Computed values

formula  symmetry  method  net moment [μB per atom]
TiVO4 (titanium vanadium oxide)  Pmn21, no. 31  PBE  0.17
Co4TiGeO8  Cm, no. 8  PBE+U  0.86